First-principles data

Calculations on In3ClF2 (P21/m) with HSE06 hybrid DFT yield a hole density-of-states effective mass (HSE06) of 0.48 mₑ, a valence band complexity factor Nv*K* from HSE06 of 1.1, a smallest eigenvalue of the HSE06 hole effective mass tensor of 0.33 mₑ, a HSE06 hole effective mass along the heaviest direction of 0.72 mₑ, a minimum same-k energy spacing between the topmost valence band and the next near the valence band maximum in HSE06 of 1.32 eV and an assured p-type complexity factor at the HSE06 level of 1.1.

Calculations on Sr2Cd2SbAsF2 (Pmma) (carriers: holes) with HSE06 with spin-orbit coupling where it matters, at 300 K yield a hole density-of-states effective mass (HSE06) of 1.15 mₑ.